* 2H-aluminum nitride, Si_{Al}–Ge_{Al} pair, q = -2, point group Cs: r2SCAN shortest Si–N bond length at the defect (72-site supercell, single k-point) 1.664 angstrom, total spin moment m_spin 0 μ_B